Simulation summary

According to r2SCAN+rVV10, PtRhLa$_4$Te$_2$ in P2/m, no. 10 has a 11 component of the elastic stiffness tensor in Voigt notation of 98.0 GPa, a 12 component of the elastic stiffness tensor in Voigt notation of 41.8 GPa, a 13 component of the elastic stiffness tensor in Voigt notation of 49.4 GPa, a 22 component of the elastic stiffness tensor in Voigt notation of 98.0 GPa, a 23 component of the elastic stiffness tensor in Voigt notation of 49.4 GPa and a 33 component of the elastic stiffness tensor in Voigt notation of 108 GPa.

At the r2SCAN+U level, RbNa2PuF6 in R3 shows an E above hull of 69 meV atom⁻¹ and a crystal density of 4.89 g/cm3.

According to r2SCAN+rVV10, UTl$_4$Te$_5$ in I4/m, no. 87 has a density of states at the Fermi level of 0.45 per eV per atom.

At the DFT (r2SCAN) level, PaNa$_3$S$_4$ in Cmmm, no. 65 shows a 11 component of the elastic stiffness tensor in Voigt notation of 55.1 GPa, a 12 component of the elastic stiffness tensor in Voigt notation of 22.1 GPa, a 13 component of the elastic stiffness tensor in Voigt notation of 24.3 GPa, a 22 component of the elastic stiffness tensor in Voigt notation of 70.7 GPa, a 23 component of the elastic stiffness tensor in Voigt notation of 17.9 GPa and a 33 component of the elastic stiffness tensor in Voigt notation of 95.7 GPa.

According to DFT (r2SCAN), Zn$_4$AsNBr$_2$ in I$\bar{4}$, no. 82 has a magnitude of the As quadrupole coupling constant of 15.7 MHz, a frequency of the uppermost As NQR line of 7.87 MHz, a V$_{zz}$(N) of 0.39 ×10²¹ V/m², an asymmetry parameter of the electric field gradient at N of 0.00, a magnitude of the N quadrupole coupling constant of 0.190 MHz and a frequency of the uppermost N NQR line of 0.143 MHz.

According to r2SCAN+rVV10, MoV$_2$Te$_5$Se in Cm, no. 8 has a formation energy of -0.41 eV per atom.

According to DFT (r2SCAN), Sn$_2$Pd$_2$Sc in Pmmn, no. 59 has a maximum ρλ over the transport axes of 51.3 ×10⁻¹⁶ Ω m².

At the r2SCAN+rVV10 shifted to the HSE06 gap level, ordered GeSe$_{1.5}$S$_{0.5}$ in Cm, no. 8 shows a zero-frequency electronic refractive index of 2.39, a high-frequency dielectric constant ε$_∞$ of 5.72, a refractive index n (λ = 589 nm) of 2.55, a static electronic birefringence of 0.346, a birefringence at a wavelength of 589 nm of 0.387 and a direct-transition absorption onset at α = 1 × 10⁴ cm⁻¹ of 2.80 eV.

At the hybrid DFT (HSE06) level, PdNiSe$_4$ in P2/m, no. 10 shows a calculated band-gap energy of 0.00 eV.

At the DFT (r2SCAN) level, ZnCo$_4$Fe$_3$ in P4/mmm, no. 123 shows a Re ε$_r$ at 633 nm wavelength of -2.4 and an ε″(633 nm) of 25.

According to DFT (r2SCAN), Ca3Ge5 in Cmcm has an interband ε$_2$ averaged over 800–2500 nm of 24.

According to r2SCAN+rVV10, RuY$_3$I$_3$ in P2$_1$/m, no. 11 has an average QTAIM atomic volume of Y of 17.5 Å^3, an average QTAIM atomic volume of Ru of 32.8 Å^3 and an average QTAIM atomic volume of I of 45.1 Å^3.

According to DFT (r2SCAN), HgBeS2 in Cm has an average Bader charge of Hg of 0.59 e, an average Bader charge of Be of 1.68 e and an average Bader charge of S of -1.14 e.

According to DFT (r2SCAN), Ga$_4$Ir$_3$Ru in I4/mmm, no. 139 has a plasma energy of 5.68 eV, a square root of the mean-square Fermi velocity of 10.1 ×10⁵ m/s, a λ × ρ$_0$ of 16.0 ×10⁻¹⁶ Ω m², a minimum unscreened plasma frequency of 5.59 eV, a maximum plasma frequency of 5.72 eV and a resistivity–mean free path product along the best axis of 15.7 ×10⁻¹⁶ Ω m².

According to r2SCAN shifted to the HSE06 gap, Be$_2$TlRb$_3$F$_8$ in P$\bar{3}$m1, no. 164 has a direct-transition absorption onset at α = 1 × 10⁴ cm⁻¹ of 6.31 eV, a calculated blueshift of the absorption onset from the bandgap of 0.03 eV, a direct-transition absorption onset at α = 10 × 10⁴ cm⁻¹ of 6.32 eV, an absorption coefficient at 589 nm from direct transitions of 0.00 per μm and an ideal PCE at 0.5 μm absorber thickness (direct transitions only) of 0.0 %.

According to DFT (r2SCAN), Ga$_2$Pt$_4$Ba$_3$ in C2/m, no. 12 has a formation energy of -0.87 eV per atom.